CCSD(T)//ωB97X-D3(BJ) predicts that gaseous PtOF (name: fluorooxoplatinum) (remark: not checked against measurements; a ground state's spin is unsure; spin-contaminated) has an adiabatic ionization energy of 10.84 eV. B2GP-PLYP-D3(BJ)//ωB97X-D3(BJ) gives gaseous Rh(NMe2) (name: (dimethylamido)rhodium) (remark: not checked against measurements; a ground state's spin is unsure) an adiabatic ionization energy of 6.77 eV.